Simulation summary

crystal & space group & system & functional & remark & energy of substitution [eV] \\
\hline
Al2Ga3As5 & Cm & Ti substituting for Al (site 2 of 2), 1 in 6 & GGA-PBE & doubtful & 0.89 \\
SnSi$_{4}$C$_{5}$ & P3m1, trigonal & substitutional Ge on the Si site ($\mathrm{Ge_{Si}}$) (site 3 of 4), 1 in every 12 substituted & optB88-vdW & doubtful: it includes the strain energy of another functional's geometry & 1.29 \\